First-principles data

formula, space group, system, method, remark, result
α-SnO, P4/nmm, Pd-on-Sn substitution, DD-RSH-CAM, this charge state isn't settled, "d_min(Pd–O), q = -2 2.40 Å; Pd dopant offset from the lattice site at q = -2 1.52 Å"
amorphous SiO2 surface with an OH density of 4.1 nm⁻², -, "reaction O-H* + MoO2Cl2 → O-MoO2Cl* + HCl at a full inhibitor layer of pyridine (bound by pyridine → pyridine*; 2.1 per nm²), less one molecule per cell,, 1.45 nm² supercell, gas pressure 10 Pa", transition-state theory on r²SCAN+rVV10, not checked against measurements; one patch of a glass that a learned potential made; the slab has a lower form; with estimated vibrations, "Arrhenius activation energy at 400 °C, relative to the adsorbed state 0.89 eV; log10 of the pre-exponential factor for the reaction from the adsorbed state in s⁻¹ at 400 °C 13.2; log10 of the first-order rate constant for reaction of the adsorbed species, in s⁻¹, at 400 °C 6.6; log10 of the back-reaction rate constant in s⁻¹ at 400 °C 12.1; log10 of the probability of reaction per gas-surface collision at 400 °C -3.6"
Ru(0001)-(2×2) with 0.25 ML of O in hcp sites, -, "Si atom (in ClHSi; bonded to H and Cl, and to O and 2 Ru of the surface) of reacted SiH3Cl (split into ClHSi (on O and Ru) and 2 × H (on Ru)), 0.99 nm⁻² coverage", r²SCAN+rVV10, other products may be lower, Si-H bond distance 1.48 Å; Si-Cl bond distance 2.18 Å; interatomic distance of the Si-O bond (adsorbate to substrate) 1.62 Å; closest Si–Ru contact distance to the surface 2.38 Å; longest adsorbate–surface Si–Ru bond 2.96 Å; vertical position with respect to the top non-H surface atom prior to adsorption 1.0 Å
"clean strained-Si (001) surface (2×1, −1.5% in-plane strain)", -, "neutral In atom on Si's site, 2.29 nm² surface cell", RPBE//r²SCAN+rVV10, r2SCAN+rVV10 missed its lab check; includes a rearrangement of the surface; may include the trapping of the dopant's carrier, "E_seg, 9th → 4th layer, under a dimer row (negative if favorable) -0.40 eV"
"Al-substituted rutile TiO2 (8-f.u. supercell, 2 Al_Ti, 1 oxygen vacancy)", -, "lowest arrangement found, (110) film strained 50% of the way to the lattice of RuO2, space group Cm", r²SCAN+rVV10, not checked against measurements, mean aluminum–ligand distance 1.881 Å; min. Al bond length 1.792 Å; effective coordination number (ECoN) of Al 5.5; maximum displacement of aluminum atoms from their ideal sites 0.30 Å; mean titanium–ligand distance 1.933 Å; min. Ti bond length 1.763 Å
WSi2, I4/mmm, "free-standing (001) nanofilm (thickness 1.95 nm), 15-atomic-layer slab, both surfaces Si-terminated, unrelaxed spacing of 1.29 Å to the subsurface W layer, T = 300 K, transport along [110]", PBEsol on rescaled r²SCAN geometries, not checked against measurements, "ballistic-limit G/W 6.55 G₀/nm; conductance per unit cross-section in the ballistic limit 0.260 ×10¹⁵ S/m²; bulk-normalized ballistic conductance per area 1.89; bulk-normalized conductivity (CRTA, same τ as bulk) 1.39"
c-BN, -, "H-on-N substitution, net charge +1, 1 unpaired e⁻, 1E20 defects/cc, free-carrier scattering omitted", PBEsol (partly with r²SCAN force constants) + T-matrix and Boltzmann transport, "the same calculation in r2SCAN missed its lab check on dopants that give free carriers; leaves out scattering by the defect's spin or reorientation; from a small supercell, whose images affect the defect strongly", lattice thermal conductivity at 300 K with defect scattering from the mass difference only 754 W/m·K
amorphous InGaZnO4 (cooled at 3 K/ps), -, "In atom (bonded to 6 O; to 5 O without the defect; 2.85 Å from the defect) at interstitial H (charge +1; as a hydroxyl; nearest metals Zn at 2.3 Å, In at 2.7 Å, In at 2.7 Å, In at 2.8 Å and Zn at 3.0 Å)", HSE06 on r²SCAN geometries, "such values missed their lab check, which had only other elements; a learned potential made the glass", ¹¹⁵In quadrupolar coupling constant C_Q -204 MHz
gaseous BrF3, -, name: bromine trifluoride, B2GP-PLYP-D3(BJ)//ωB97X-D3(BJ), not checked against measurements, ionization energy without geometry relaxation 12.17 eV; adiabatic ionization energy (AIE) 12.07 eV; electron affinity (vertical) 1.50 eV; AEA 3.29 eV; VDE (anion) 5.18 eV
a bilayer of α-In2Se3 (fourfold side down) on α-In2Se3 (fourfold side up) in AcBbA BcCaB stacking, -, "sites lettered from the bottom, anions in capitals, doped by two symmetric gates, carriers at 300 K, atoms held fixed", rev-vdW-DF2 with spin-orbit coupling, not checked against measurements, fraction of carriers in layer 1 from the bottom at a hole density of 3×10¹³ cm⁻² 0.49; fraction of carriers in layer 2 from the bottom at a hole density of 3×10¹³ cm⁻² 0.51; fraction of carriers in layer 1 from the bottom at a hole density of 1×10¹³ cm⁻² 0.47; fraction of carriers in layer 2 from the bottom at a hole density of 1×10¹³ cm⁻² 0.53; fraction of carriers in layer 1 from the bottom at a hole density of 0.3×10¹³ cm⁻² 0.44; fraction of carriers in layer 2 from the bottom at a hole density of 0.3×10¹³ cm⁻² 0.56
gas-phase dissociative ionization e⁻ + TaCl2(NMe2) → TaCl(NMe2)⁺ + Cl + 2 e⁻, -, -, ωB97M-V//ωB97X-D3(BJ), not checked against measurements; a ground state's spin is unsure; spin-contaminated, minimum energy thermochemically required for the reaction at 0 K 11.56 eV
"Te(SiMe3)2 adsorbed on hydroxylated α-Al2O3(0001), with 15.3 bridging OH per nm²", -, molecularly adsorbed at 0.73 per nm², rev-vdW-DF2//r²SCAN+rVV10, not checked against measurements, "energy of adsorption, negative when adsorption is favorable -0.81 eV"